Calculated properties

A (201) slab of SiTi (space group No. 62) (outer planes as cut: Si/TiSi/Ti/Ti at depths of 0.0/0.6/1.2/1.3 Å, axes: 6.5 × 3.6 × 5.0 Å) was studied in optB88-vdW//rev-vdW-DF2 (remark: not checked against measurements), where its γ_surf equals 2.42 J/m^2.

a free-standing (100) slab of monoclinic (P21/c) Hf0.5Zr0.5O2 with 6 cation layers (ordered in alternate Hf and Zr planes, both in-plane lattice constants strained by -1.5%, zero adsorbate coverage) was studied in r²SCAN on r²SCAN+rVV10 geometries (remark: not checked against measurements), where its γ_surf (mean of both faces, relative to the equally strained crystal) equals 1.89 J/m^2, its formation energy from unstrained monoclinic (P21/c) bulk equals 548.2 meV per cation, its parent-crystal energy at the film's strain, referenced to the bulk monoclinic P21/c phase at zero strain equals 26.2 meV per cation and its vacuum-level difference ΔE_vac between the two sides (absolute value) equals 0.00 eV.

Within r²SCAN+rVV10, an unsupported 6-cation-layer (100) slab cleaved from ferroelectric o-HfO2 (Pca21) (c-axis polarization, NH-for-O substitution on both sides of the slab (2 per side, cell area 25 Å²)) (remark: not checked against measurements) is found to have a γ_surf (mean of both faces, relative to the crystal and free NH3 and H2O at 0 K) of 3.34 J/m^2, an energy with respect to the bulk monoclinic (P21/c) phase and isolated NH3 and H2O molecules at 0 K of 922.3 meV per cation, a bulk energy of the parent phase with respect to monoclinic P21/c bulk of 44.8 meV per cation and an E_sub per O replaced by NH (referenced to the clean slab, NH3 consumed, H2O formed, negative if favored) of 1.066 eV.

a free-standing (001) film of 8 cation layers cut from monoclinic (P21/c) ZrO2 (with 2 H2O taken up on each face per 27 Å² cell) was studied in LDA on r²SCAN+rVV10 geometries (remark: the same calculation in r2SCAN+rVV10 missed its lab check), where its γ_surf (mean of both faces, relative to the crystal and free H2O at 0 K) equals -0.39 J/m^2 and its adsorption energy per H2O relative to the bare film (negative if favorable) equals -1.872 eV.

a freestanding (110)-oriented cubic fluorite CeO2 (Fm-3m) film 8 cation layers thick (adsorbate-free) was studied in PBEsol on r²SCAN+rVV10 geometries (remark: not checked against measurements), where its γ_surf (mean of both faces) equals 1.15 J/m^2, its energy relative to the bulk cubic (fluorite, Fm-3m) phase equals 375.1 meV per cation and its vacuum-level difference ΔE_vac between the two sides (absolute value) equals 0.00 eV.

Within PBEsol, a (243) slab of Al3Sc (L12 structure, unreconstructed, vicinal to (111), lowest-energy edge termination in PBEsol at midway chemical potentials, whose least coordinated atom is Sc with 6 neighbours, with 0.33 more Sc atoms per period than the crystal and its terraces would have) (remark: not checked against measurements) is found to have a γ_surf (chemical potentials midway between the pure elements' limits) of 1.60 J/m^2.

Within RPBE//rev-vdW-DF2, the (10-10) surface of NbSi2 (space group P6422) (outer planes as cut: Si/Si2/Nb/Si2 at depths of 0.0/0.7/1.3/2.0 Å) (remark: not checked against measurements) is found to have a γ_surf (at mid-range chemical potentials) of 2.04 J/m^2.

A (201) slab of RhSi (space group No. 62) (outer planes as cut: Si/Rh/RhSi/RhSi at depths of 0.0/0.3/0.6/1.6 Å, axes: 5.6 × 3.1 × 6.4 Å) was studied in optB88-vdW//rev-vdW-DF2 (remark: not checked against measurements), where its γ_surf equals 2.38 J/m^2.

The (101) surface of Rh2Si (space group Pnma) (outer planes as cut: Rh/Rh/Rh/Si at depths of 0.0/0.2/0.4/0.7 Å, number 2 by rising energy of 2 such terminations, which differ deeper down, axes: 5.5 × 3.9 × 7.4 Å) was studied in optB88-vdW//rev-vdW-DF2 (remark: not checked against measurements), where its γ_surf (at mid-range chemical potentials) equals 2.75 J/m^2.

The (021) surface of ZrSi2 (space group Cmcm) (outer planes as cut: Si/Zr/Zr/Si at depths of 0.0/0.7/0.9/1.6 Å, axes: 3.7 × 14.8 × 3.7 Å) was studied in r²SCAN+rVV10//rev-vdW-DF2 (remark: not checked against measurements), where its γ_surf (at mid-range chemical potentials) equals 2.10 J/m^2.

a free-standing (100) film of 6 cation layers cut from body-centred tetragonal (P42/mnm) GaN (indexed on a 5.5 × 5.5 × 3.2 Å cell, bare) was studied in r²SCAN on r²SCAN+rVV10 geometries (remark: not checked against measurements), where its γ_surf (mean of both faces) equals 1.29 J/m^2, its relative energy (bulk P63mc wurtzite taken as zero) equals 347.7 meV per cation, its energy of the crystal that it was cut from relative to the bulk wurtzite (P63mc) phase equals 112.8 meV per cation and its vacuum-level difference ΔE_vac between the two sides (absolute value) equals 0.00 eV.

The (4 4 -1) surface of RuAl (space group Pm-3m) (unreconstructed, vicinal to (110), second lowest-energy edge termination in PBEsol at midway chemical potentials, whose least coordinated atom is Ru with 7 neighbours, with 0.5 fewer Al atoms per period than the crystal and its terraces would have) was studied in PBEsol (remark: not checked against measurements), where its γ_surf (chemical potentials midway between the pure elements' limits) equals 3.00 J/m^2.

Within LDA on rescaled PBEsol geometries, the (9 9 -2) surface of W (space group No. 229) (off-cut from (110), not reconstructed) (remark: not checked against measurements) is found to have a γ_surf of 3.85 J/m^2.

The (311) surface of CoSi2 (space group Fm-3m) (outer planes as cut: Si/Co/Si/Si at depths of 0.0/0.4/0.8/1.6 Å) was studied in RPBE//rev-vdW-DF2 (remark: not checked against measurements), where its γ_surf equals 1.81 J/m^2.

a free-standing (0001) film of 4 cation layers cut from layered hexagonal (P63/mmc) ZnO (indices in the a, b, c = 3.4, 3.4, 4.4 Å setting, adsorbate-free) was studied in r²SCAN on r²SCAN+rVV10 geometries (remark: not checked against measurements), where its γ_surf (mean of both faces) equals 0.54 J/m^2, its relative energy (bulk P63mc wurtzite taken as zero) equals 288.7 meV per cation, its energy of the crystal that it was cut from relative to the bulk wurtzite (P63mc) phase equals 118.4 meV per cation and its vacuum-level difference ΔE_vac between the two sides (absolute value) equals 0.00 eV.

a free-standing (100) film of 5 cation layers cut from rutile (P42/mnm) SnO2 (bare) was studied in LDA on r²SCAN+rVV10 geometries (remark: not checked against measurements), where its γ_surf (mean of both faces) equals 1.53 J/m^2, its excess energy over the rutile-type (P42/mnm) bulk crystal equals 582.1 meV per cation and its vacuum-level difference ΔE_vac between the two sides (absolute value) equals 0.00 eV.

Within RPBE on rescaled PBEsol geometries, a (30-34) slab of Ru (space group No. 194) (miscut from (10-11), no reconstruction, short first interlayer spacing on the terrace, lowest-energy step-edge termination (PBEsol), minimum coordination number 7 at Ru) (remark: not checked against measurements) is found to have a γ_surf of 2.77 J/m^2.

Within rev-vdW-DF2, a (100) slab of Pt2Si (space group No. 139) (axes: 4.0 × 4.0 × 6.0 Å) (remark: not checked against measurements) is found to have a γ_surf of 1.76 J/m^2.

Within rev-vdW-DF2, a (101) slab of Al3Zr (space group No. 139) (outer planes as cut: Al/Al/Al/Al at depths of 0.0/0.5/1.0/1.5 Å, number 2 by rising energy of 2 such terminations, which differ deeper down, axes: 4.0 × 4.0 × 17.3 Å) (remark: not checked against measurements) is found to have a γ_surf (at mid-range chemical potentials) of 1.76 J/m^2, a γ_surf (Al-poor limit) of 1.89 J/m^2 and a γ_surf (Al-rich limit) of 1.64 J/m^2.

Within r²SCAN+rVV10, a wurtzite AlN (10-10) slab model (space group P63mc, 6 cation layers, no substrate) (double-sided adsorption, 3 H2O per side per (2×1) cell of 31 Å²) (remark: this method missed its lab check) is found to have a γ_surf (mean of both faces, relative to the crystal and free H2O at 0 K) of -1.71 J/m^2 and an adsorption energy per H2O relative to the bare film (negative if favorable) of -2.789 eV.

Within optB88-vdW//rev-vdW-DF2, a (211) slab of Al3V (space group No. 139) (outer planes as cut: Al/Al/V/Al at depths of 0.0/0.4/0.8/1.2 Å, axes: 3.8 × 3.8 × 8.3 Å) (remark: not checked against measurements) is found to have a γ_surf (at mid-range chemical potentials) of 2.02 J/m^2.

A (112) slab of NiSi2 (CaF2 type, unreconstructed, vicinal of (111), intact Si-Ni-Si terrace layer, 2nd lowest-energy edge (PBEsol, midpoint μ), min. CN = 5 at Si, ΔN_Si = +1 per period vs. bulk + terraces) was studied in LDA on rescaled PBEsol geometries (remark: not checked against measurements), where its γ_surf (chemical potentials midway between the pure elements' limits) equals 1.65 J/m^2.

a free-standing (10-11) film of 8 cation layers cut from hexagonal (P-3m1) La2O3 (indices in the a, b, c = 3.9, 3.9, 6.1 Å setting, adsorbate-free) was studied in PBEsol on r²SCAN+rVV10 geometries (remark: not checked against measurements), where its γ_surf (mean of both faces) equals 1.20 J/m^2, its energy relative to the bulk hexagonal (P-3m1) phase equals 255.3 meV per cation and its vacuum-level difference ΔE_vac between the two sides (absolute value) equals 0.01 eV.